With HSE06, we obtain for the Cu_Zr⁰ defect (next to 3 C) in Zr₄CuC₂ in Cmcm, no. 63 (28-atom cell) a density of states within about 0.4 eV of the Fermi level of 0.473 states/eV per atom.

With optPBE-vdW, we obtain for a 2D sheet of WMo₂O₈ a work function of 5.93 eV.

With PBEsol, we obtain for hcp Cd (remark: doubtful: it relaxed to a cell whose proportions differ from the given one's by over 8%) a density of states within about 0.4 eV of the Fermi level of 0.360 states/eV per atom.

Calculations on the (110) RuH surface in Fm3̄m, no. 225 (8.4 Å film) with PBEsol yield a surface energy of 2.62 J/m2.

Calculations on the Cu_Si defect (site 2 of 3) in HP2-SiS₂ (1 in 12) with HISS (remark: doubtful) yield a net spin moment of the cell of 1 μB and a largest spin moment on one atom of 0.238 μB.

Calculations on the In_Pb defect in AgPb₂ClBr₄ in C2/m, no. 12 (1 in 6) with HSE06 yield a theoretical widest gap near the Fermi level of 1.210 eV, a theoretical gap between filled and empty levels of 0.883 eV, a net spin moment of the cell of 1 μB and a largest spin moment on one atom of 0.395 μB.

With r2SCAN, we obtain for the (100) surface of SrIr2Si2 in I4/mmm (4.1 Å film) a work function of 4.03 eV.

With PBEsol+DMFT, we obtain for the Cl_S defect in PdBiS in P2₁3, no. 198 (1 in 8) a largest lasting moment of a d shell in the paramagnet of 0.028 μB and a largest instantaneous moment of a d shell of 0.799 μB.

With vdW-DF2, we obtain for the Va_Zn⁰ defect (7-fold site) in ordered SrMg₀.₂₅Zn₀.₇₅ in Pmm2, no. 25 (32-atom cell) a density of states within about 0.4 eV of the Fermi level of 0.901 states/eV per atom.

Calculations on HgAsP in P3m1, no. 156 with PET-MAD-S 1.6 (machine-learned potential) yield an elastic constant C44 of 2.86 GPa and a Poisson's ratio (Hill average) of 0.330.

With HSE06, we obtain for the (0001) MnNi₃ surface in R3̄m, no. 166 (16.2 Å film) (remark: doubtful: it includes the strain energy of another functional's geometry) a surface energy of 1.65 J/m2.

With r2SCAN, we obtain for the As_S defect in Pb₄SnSSe₄ in R3m, no. 160 (1 in 4) a theoretical gap between filled and empty levels of 0.000 eV and a theoretical widest gap near the Fermi level of 0.203 eV.